Simulation summary

At the SCAN level, orthorhombic CsTlCu$_{2}$Cl$_{4}$ in I222 (remark: doubtful: it includes the strain energy of another functional's geometry) shows a formation energy from the elements of -1.13 eV/atom.
At the PET-OMAD-S (machine-learned potential) level, CuZnHgBS4 in I-4 shows a formation energy from the elements of -0.45 eV/atom.
At the PET-OMat-S (machine-learned potential) level, tetragonal Zr$_{4}$MnCu in P4/mmm shows a formation energy from the elements of -0.08 eV/atom.
At the r2SCAN level, YV4Cu3O12 in Im-3 shows a formation energy from the elements of -2.29 eV/atom.
According to PBEsol, tetragonal ordered Zn$_{0.5}$Cd$_{0.5}$S$_{0.5}$Te$_{0.25}$Se$_{0.25}$ in P4/mmm has a formation energy from the elements of -0.30 eV/atom.
At the LAK level, tetragonal dizirconium silicide (Zr$_{2}$Si) in P4/nmm (remark: doubtful: it includes the strain energy of another functional's geometry) shows a formation energy from the elements of -0.63 eV/atom. Measurements on Zr2Si (I4/mcm) find a formation enthalpy of -210 kJ/mol (298 K).
According to r2SCAN, monoclinic Ca$_{3}$MgZn$_{2}$N$_{2}$Sb$_{2}$ in Pm has a formation energy from the elements of -0.77 eV/atom.
At the r2SCAN+D3(BJ) level, C10H10Cl6IN2P in C2/m shows a formation energy from the elements of -0.25 eV/atom.
At the rev-vdW-DF2 level, trigonal Ge$_{2}$Ga$_{2}$S$_{5}$ in P$\bar{3}$m1 shows a formation energy from the elements of -0.50 eV/atom.
According to PBEsol, tetragonal Cs$_{4}$RbAgO$_{2}$Se in P4/mmm has a formation energy from the elements of -1.01 eV/atom.
According to r2SCAN, monoclinic Ca$_{2}$MnBiO$_{6}$ in C2/m has a formation energy from the elements of -2.26 eV/atom.
According to SevenNet-0 (machine-learned potential), orthorhombic Ti$_{2}$TaNi in Ama2 has a formation energy from the elements of -0.19 eV/atom.
According to optB88-vdW, trigonal Hf$_{2}$Zr$_{2}$CN$_{3}$ in P3m1 (remark: doubtful: it includes the strain energy of another functional's geometry) has a formation energy from the elements of -1.77 eV/atom.
At the PBEsol level, Nb6CoPt in Pm-3 shows a formation energy from the elements of -0.24 eV/atom.
At the r2SCAN level, tetragonal Ag$_{3}$LaZr$_{2}$ in P4/mmm shows a formation energy from the elements of -0.03 eV/atom.
At the HSE06 level, orthorhombic NbVNi$_{4}$ in Pmmn (remark: doubtful: it includes the strain energy of another functional's geometry) shows a formation energy from the elements of -0.15 eV/atom.
According to HSE06, orthorhombic TiHf$_{2}$VO$_{8}$ in C222 (remark: doubtful: it includes the strain energy of another functional's geometry) has a formation energy from the elements of -3.21 eV/atom.
At the r2SCAN+rVV10 level, Ni2CoAl4 in P4/mmm shows a formation energy from the elements of -0.55 eV/atom.
At the optB88-vdW level, rhombohedral IrInF$_{6}$ in R$\bar{3}$m (remark: doubtful: it includes the strain energy of another functional's geometry) shows a formation energy from the elements of -1.81 eV/atom.
According to r2SCAN, hexagonal CuCNO in P6$_{3}$mc has a formation energy from the elements of -0.19 eV/atom.
At the PBEsol level, orthorhombic Rb$_{3}$AgNa$_{2}$Li$_{2}$Te$_{4}$ in Fmm2 shows a formation energy from the elements of -0.78 eV/atom.
According to r2SCAN, rhombohedral ordered Zr$_{0.5}$Ti$_{0.5}$PdSi in R3m has a formation energy from the elements of -0.76 eV/atom.
At the MS2 level, Ag2ZnSiTe4 in I-42m (remark: doubtful: it includes the strain energy of another functional's geometry) shows a formation energy from the elements of -0.09 eV/atom.
According to r2SCAN, tetragonal ordered MnIr$_{2}$In$_{0.5}$Al$_{0.5}$ in P4/mmm has a formation energy from the elements of -0.51 eV/atom.
At the HSE06 level, cubic platinous sulfide (PtS) in F$\bar{4}$3m (remark: doubtful: it includes the strain energy of another functional's geometry) shows a formation energy from the elements of 0.07 eV/atom. Experimentally, PtS (cooperite, P42/mmc) has a formation enthalpy of -81.6 kJ/mol.
At the PBEsol level, tetragonal Y$_{2}$Rh$_{5}$P$_{2}$ in P4/mmm shows a formation energy from the elements of -1.03 eV/atom.
According to PBEsol, monoclinic SnHg$_{2}$Zn$_{3}$Se$_{6}$ in C2 has a formation energy from the elements of -0.32 eV/atom.
At the PBE level, rhombohedral Ba$_{3}$ErVS$_{6}$ in R$\bar{3}$c shows a formation energy from the elements of -2.15 eV/atom.
According to r2SCAN, orthorhombic ScMn$_{2}$B$_{6}$ in Immm has a formation energy from the elements of -0.49 eV/atom.
According to PET-OMat-S (machine-learned potential), monoclinic Co$_{10}$FeCu in Cm has a formation energy from the elements of 0.04 eV/atom.
According to PBEsol, tetragonal barium lithium orthosilicate (Li$_{2}$BaSiO$_{4}$) in I$\bar{4}$2m has a formation energy from the elements of -2.70 eV/atom.
According to r2SCAN, orthorhombic Cs$_{2}$AgAuCl$_{5}$F in Fmm2 has a formation energy from the elements of -1.42 eV/atom.